At the SevenNet-l3i5+D3(BJ) (machine-learned potential) level, ordered In0.75Ga0.25Se0.75S0.25 (P3m1) shows a lowest zone-center optical phonon frequency (negative if imaginary) of 16.50 cm⁻¹.
According to PET-OMAD-S (machine-learned potential), Sn4PbGeSe6 (C2/m) has a lowest zone-center optical phonon frequency (negative if imaginary) of -42.31 cm⁻¹.
According to PBE, SrYGaO4 (I4mm) has a lowest zone-center optical phonon frequency (negative if imaginary) of -84.16 cm⁻¹ and a direction-averaged optical dielectric constant of 4.404.
According to WC, ordered InP0.25Sb0.75 (P-4m2) has a lowest zone-center optical phonon frequency (negative if imaginary) of 33.71 cm⁻¹.
At the PET-OMat-S (machine-learned potential) level, V4NbC5 (I4/mmm) shows a lowest zone-center optical phonon frequency (negative if imaginary) of 139.3 cm⁻¹.
According to PBEsol, HfTaN2 (P-6m2) has a lowest zone-center optical phonon frequency (negative if imaginary) of 117.6 cm⁻¹.
According to MACE-MPA-0 (machine-learned potential), bismuth oxyselenide (I4/mmm) has a lowest zone-center optical phonon frequency (negative if imaginary) of 26.76 cm⁻¹.
At the PBEsol level, rhombohedral ScCuO2 (-1.2% uniaxial strain along [0001]) shows a lowest zone-center optical phonon frequency (negative if imaginary) of 132.9 cm⁻¹, a direction-averaged optical dielectric constant of 6.063, a long-wavelength refractive index n∞ averaged over polarisation directions of 2.462 and an extraordinary minus ordinary refractive index of -0.175.
At the LDA level, ordered Al0.75In0.25 (Pm-3m) (+0.75% biaxial strain in the (111) plane) shows a lowest zone-center optical phonon frequency (negative if imaginary) of 75.67 cm⁻¹.
At the r²SCAN level, Al2NP (P3m1) shows a lowest zone-center optical phonon frequency (negative if imaginary) of 158.7 cm⁻¹.
According to PBEsol, Na3Cl2Br (I4/mmm) has a lowest zone-center optical phonon frequency (negative if imaginary) of 55.10 cm⁻¹, a direction-averaged optical dielectric constant of 2.691, a long-wavelength refractive index n∞ averaged over polarisation directions of 1.641 and an extraordinary minus ordinary refractive index of -0.005.
According to PET-OMat-S (machine-learned potential), ordered Sn0.1Si0.4Ge0.5 (Cm) has a lowest zone-center optical phonon frequency (negative if imaginary) of 56.54 cm⁻¹.
According to PBEsol, barium chloride (Pnma) (-0.75% biaxial strain in the (100) plane) has a lowest zone-center optical phonon frequency (negative if imaginary) of 34.36 cm⁻¹, a direction-averaged optical dielectric constant of 3.410 and a long-wavelength refractive index n∞ averaged over polarisation directions of 1.847. Experimentally, unstrained BaCl2 (α, Pnma) has a refractive index of 1.73 (at 589 nm).
According to r²SCAN, ordered Ge0.375Si0.625 (Amm2) has a lowest zone-center optical phonon frequency (negative if imaginary) of 82.60 cm⁻¹.
According to rigid-ion Morse (force field), titanium orthosilicate (P2) has a lowest zone-center optical phonon frequency (negative if imaginary) of 32.12 cm⁻¹.
At the PET-MAD-S 1.6 (machine-learned potential) level, Pb6S3SeTe2 (C2/m) shows a lowest zone-center optical phonon frequency (negative if imaginary) of 24.18 cm⁻¹.